DFT results

4H-carborundum (P6₃mc), H atom occupying a C lattice site, polytype 4H, site C(k), defect charge +1, H off-site after relaxation, free-carrier scattering excluded, 1E20 defects/cm3 / r²SCAN + T-matrix and Boltzmann transport (remark: this method missed its lab check on dopants that give free carriers; the defect's scattering is probably a little low) / avg. phonon-defect relaxation rate 1/τ_def (f = 2 THz): 5.9 ns⁻¹ / avg. phonon-defect relaxation rate 1/τ_def (f = 3 THz): 96 ns⁻¹ / avg. phonon-defect relaxation rate 1/τ_def (f = 4 THz): 320 ns⁻¹ / avg. phonon-defect relaxation rate 1/τ_def (f = 6 THz): 100 ns⁻¹ / avg. phonon-defect relaxation rate 1/τ_def (f = 8 THz): 160 ns⁻¹ / avg. phonon-defect relaxation rate 1/τ_def (f = 12 THz): 120 ns⁻¹